First-principles data

We ran a mean-field microkinetic model on optB88-vdW//rev-vdW-DF2 (worse than guessing on published processes) on the thermal ALD process for MoSi₂ with MoCl₅ as the first precursor and SiH₂I₂ as the second reactant on Si-terminated tetragonal MoSi₂(112) (doses: 10 Pa for 2 s then 100 Pa for 10 s, with 5 s purges) (remark: this model missed its lab check; some by-products' volatility is assumed; saturation is unsure, as dense layers rebuild the surface; no growth of MoSi2, with solid MoCl2 favoured; that may be false, as this functional puts deposition too far uphill; not yet steady) and found that its net Mo GPC at 100 °C is 0.00 atoms/nm² and its net Si GPC at 100 °C is -0.012 atoms/nm². When Mo growth on Mo(111) by thermal ALD, half-cycle A: MoCl₄, half-cycle B: N₂H₄ (doses: 10 Pa for 2 s then 100 Pa for 10 s, with 5 s purges) is calculated with a mean-field microkinetic model on r2SCAN+rVV10//rev-vdW-DF2 (worse than guessing on published processes) (remark: this model missed its lab check; saturation is unsure, as dense layers rebuild the surface; self-limited growth), the net Mo GPC at 400 °C is 0.56 atoms/nm². We ran a mean-field microkinetic model on RPBE//rev-vdW-DF2 (worse than guessing on published processes) on thermal ALD of Mo3Si on Si-terminated Mo3Si(110) from MoF6, then SiH2Cl2 (doses: 10 Pa for 2 s then 100 Pa for 10 s, with 5 s purges) (remark: this model missed its lab check; some by-products' volatility is assumed; saturation is unsure, as dense layers rebuild the surface; no growth of Mo3Si; that may be false, as this functional puts deposition too far uphill) and found that its net Mo GPC at 100 °C is 0.021 atoms/nm² and its net Si GPC at 100 °C is 0.043 atoms/nm².